Computed values

## unsupported (001) thin film of I41/amd anatase TiO2 with a thickness of 6 metal-atom layers, 2×2 cell, with 3 × (O replaced by 2 F) on each face per 57 Å² cell
LDA on r²SCAN+rVV10 geometries results
remark: not checked against measurements; these methods wrongly put other TiO2 phases below rutile
energy relative to the bulk rutile (P42/mnm) phase and free HF and H2O at 0 K: -150.2 meV per cation
energy of the bulk counterpart above bulk rutile (P42/mnm): -35.8 meV per cation